r2SCAN predicts that ordered In0.25Ga0.25Al0.5As0.25Sb0.75 (Pm) (-2% uniaxial strain parallel to [010]) has an energy relative to the unstrained cell of 3.213 meV/atom and a uniaxial stress, positive in tension of -1.789 GPa. PBEsol predicts that KLaRu2O6 (I-42m) ((001) biaxial strain, ε = +0.75%) (remark: doubtful) has an energy relative to the unstrained cell of 0.689 meV/atom and a mean in-plane stress, positive in tension of -0.367 GPa. PBE+D3(BJ) gives Bi2Sb4SeTe8 (Cm) ((100) biaxial strain, ε = +4.5%) an energy relative to the unstrained cell of 17.53 meV/atom and a mean in-plane stress, positive in tension of 1.725 GPa. PET-OMat-S (machine-learned potential) predicts that LiPtF6 (R-3) ((0001) biaxial strain, ε = +1.5%) has an energy relative to the unstrained cell of 0.396 meV/atom and a mean in-plane stress, positive in tension of 0.290 GPa. PBE gives a sheet of AlVSe4 (-0.75% biaxial strain in its plane) an energy relative to the unstrained cell of 1.053 meV/atom and a mean in-plane stress, positive in tension of -0.573 N/m. PBEsol gives ordered Sn0.0625Si0.25Ge0.6875 (Pm) ((010)-plane biaxial strain: +2%, cell clamped out of plane) an energy relative to the unstrained cell of 9.585 meV/atom and a mean in-plane stress, positive in tension of 3.261 GPa. MACE-MPA-0 (machine-learned potential) predicts that BaNi2PAs (P4mm) (+1.6% strain along [110], no Poisson relaxation) has an energy relative to the unstrained cell of 1.810 meV/atom and a uniaxial stress, positive in tension of 1.846 GPa. PET-OMat-S+D3(BJ) (machine-learned potential) gives In4Ga2P3As3 (Cm) ((001) biaxial strain, ε = +1.5%) an energy relative to the unstrained cell of 4.466 meV/atom and a mean in-plane stress, positive in tension of 1.857 GPa. PET-OMAD-S (machine-learned potential) predicts that NiAs-type MoN (P63/mmc) (-1.5% uniaxial strain along [1-100]) has an energy relative to the unstrained cell of 2.738 meV/atom and a uniaxial stress, positive in tension of -6.229 GPa. PBEsol gives ordered PbHf0.5Zr0.5O3 (P4mm) ((100)-plane biaxial strain: +2%, cell clamped out of plane) an energy relative to the unstrained cell of 10.50 meV/atom and a mean in-plane stress, positive in tension of 5.715 GPa. PET-OMAD-S+D3(BJ) (machine-learned potential) predicts that ordered Mg0.25Zn0.75Sn0.5Si0.5N2 (C2) (+2.4% strain along [100], no Poisson relaxation) has an energy relative to the unstrained cell of 5.801 meV/atom and a uniaxial stress, positive in tension of 6.522 GPa. GFN1-xTB (tight binding) gives In6PAs5 (Pm) (+4.5% shear strain between [001] and [100]) an energy relative to the unstrained cell of 2.186 meV/atom and a shear stress of 0.561 GPa. GFN1-xTB (tight binding) gives Si3CGe2 (Imm2) ((001)-plane biaxial strain: +4.5%, cell clamped out of plane) an energy relative to the unstrained cell of 47.50 meV/atom and a mean in-plane stress, positive in tension of 8.148 GPa. PBE gives Sn3SeTe2 (P-3m1) (+2.4% biaxial strain in the (0001) plane) an energy relative to the unstrained cell of 7.020 meV/atom and a mean in-plane stress, positive in tension of 1.473 GPa. PBEsol predicts that wurtzite MgTe ((0001) biaxial strain, ε = -1.5%) has an energy relative to the unstrained cell of 2.843 meV/atom and a mean in-plane stress, positive in tension of -0.910 GPa. PBE gives ordered Sn0.2Si0.3Ge0.5 (R3m) (+0.75% uniaxial strain parallel to [0001]) an energy relative to the unstrained cell of 0.545 meV/atom and a uniaxial stress, positive in tension of 0.947 GPa. PET-MAD-S 1.6 (machine-learned potential) gives ordered Ge0.8Si0.2 (Imma) ((010)-plane biaxial strain: -2.25%, cell clamped out of plane) an energy relative to the unstrained cell of 12.41 meV/atom and a mean in-plane stress, positive in tension of -4.158 GPa. MACE-MPA-0+D3(BJ) (machine-learned potential) predicts that ordered CsSnBr1.5I1.5 (Pmmm) ((001) biaxial strain, ε = +1.5%) has an energy relative to the unstrained cell of 3.067 meV/atom and a mean in-plane stress, positive in tension of 0.729 GPa. PBEsol predicts that a two-dimensional structure of ordered GaTe0.5Se0.25S0.25 (+1% uniaxial strain along the shortest lattice vector) has an energy relative to the unstrained cell of 0.549 meV/atom and a uniaxial stress, positive in tension of 0.638 N/m. PBEsol+D3 predicts that ordered Cd0.5Hg0.5Te (P3m1) (-3% uniaxial strain parallel to [11-20]) has an energy relative to the unstrained cell of 3.752 meV/atom and a uniaxial stress, positive in tension of -1.236 GPa. PET-MAD-S 1.6 (machine-learned potential) gives NbNO (I41md) (+1.5% biaxial strain in the (001) plane) an energy relative to the unstrained cell of 5.619 meV/atom and a mean in-plane stress, positive in tension of 4.829 GPa. PBEsol gives ordered Rb0.5K0.5MgF3 (P4/mmm) ((001) biaxial strain, ε = -1.6%) an energy relative to the unstrained cell of 3.911 meV/atom and a mean in-plane stress, positive in tension of -2.643 GPa. PBEsol gives ordered CdS0.5Te0.5 (P3m1) ((0001) biaxial strain, ε = +0.75%) an energy relative to the unstrained cell of 0.665 meV/atom and a mean in-plane stress, positive in tension of 0.587 GPa. PBE+D3(BJ) gives LiScS2 (P3m1) ((0001) biaxial strain, ε = -1%) an energy relative to the unstrained cell of 1.207 meV/atom and a mean in-plane stress, positive in tension of -0.854 GPa.